First-principles data

crystal; symmetry; functional; remark; net moment [μB per atom]
AuSiNS; I4/mmm, #139; r2SCAN+rVV10; -; 0.0
SrRu₃O₉; P3̄m1, #164; r²SCAN; -; 0.0
Li2Hf2IrPtAlSn; I212121; r²SCAN; -; 0.0
MnV₁₁N₆H₂; Cm, #8; r²SCAN; the magnetic order is undecided; 0.1
PtSbPS4; C2/m; r2SCAN+rVV10; -; 0.0
Bi₂CuCoO₆; Cm, #8; r2SCAN+U+rVV10; -; 0.2
cobalt(II) telluride; C2/m, #12; r²SCAN; -; 0.0
VNiP₈; P3̄1c, #163; r²SCAN; -; 0.1
TaSe; I4/mmm; r2SCAN+rVV10; -; 0.0
Mn₄GaGe; P4/nmm, #129; r²SCAN; -; 0.0
Y₄MnFe₃O₁₂; P2₁/c, #14; r²SCAN; -; 0.0
silver selenide; I4/m, #87; r²SCAN; -; 0.0